{"formula": "Si", "case": "interstitial osmium atom (Os_i), charge 0, spin 1, about Td symmetry, nucleus: Si with 4 Si at 2.36 Å, 6.08 Å from the atom with the most spin, mean of 24 alike", "xc": "DD-PBE0 on HSE06 geometries", "remark": "the isotropic part lacks core polarization", "²⁹Si isotropic hyperfine coupling constant [MHz]": -1.90, "²⁹Si anisotropic hyperfine parameter b (with A∥ = a + 2b) [MHz]": -0.37}